Calculated properties

At the r2SCAN level, X2-Er2SiO5 shows a one-dimensional rms displacement of Er atoms at 0 K of 0.030 Å, a one-dimensional rms displacement of Si atoms at 0 K of 0.039 Å and a one-dimensional rms displacement of O atoms at 0 K of 0.056 Å.
According to r2SCAN, Co2ZrAl (Fm-3m) has a one-dimensional rms displacement of Co atoms at 0 K of 0.040 Å, a one-dimensional rms displacement of Zr atoms at 0 K of 0.033 Å and a one-dimensional rms displacement of Al atoms at 0 K of 0.048 Å.
At the r2SCAN level, cubic AuInCr4S8 (F-43m, cubic) shows a one-dimensional rms displacement of Au atoms at 0 K of 0.042 Å, a one-dimensional rms displacement of In atoms at 0 K of 0.038 Å, a one-dimensional rms displacement of Cr atoms at 0 K of 0.041 Å and a one-dimensional rms displacement of S atoms at 0 K of 0.048 Å.
At the r2SCAN+rVV10 level, BaSn2S3 (P21/m) shows a one-dimensional rms displacement of Ba atoms at 0 K of 0.042 Å, a one-dimensional rms displacement of Sn atoms at 0 K of 0.044 Å and a one-dimensional rms displacement of S atoms at 0 K of 0.057 Å.
According to r2SCAN+rVV10, monoclinic PtSnS4 (P2/m, monoclinic) has a one-dimensional rms displacement of Pt atoms at 0 K of 0.029 Å, a one-dimensional rms displacement of Sn atoms at 0 K of 0.037 Å and a one-dimensional rms displacement of S atoms at 0 K of 0.048 Å.
At the r2SCAN+rVV10 level, cubic Ba4SiP4 (P-43n, cubic) shows a one-dimensional rms displacement of Ba atoms at 0 K of 0.041 Å, a one-dimensional rms displacement of Si atoms at 0 K of 0.049 Å and a one-dimensional rms displacement of P atoms at 0 K of 0.056 Å.
According to r2SCAN+rVV10, rhombohedral Sr2NI (R-3m, rhombohedral) has a one-dimensional rms displacement of Sr atoms at 0 K of 0.042 Å, a one-dimensional rms displacement of N atoms at 0 K of 0.067 Å and a one-dimensional rms displacement of I atoms at 0 K of 0.041 Å.
According to r2SCAN, tetragonal Cu2MgSiS4 (I-42m, tetragonal) has a one-dimensional rms displacement of Cu atoms at 0 K of 0.053 Å, a one-dimensional rms displacement of Mg atoms at 0 K of 0.061 Å, a one-dimensional rms displacement of Si atoms at 0 K of 0.047 Å and a one-dimensional rms displacement of S atoms at 0 K of 0.050 Å.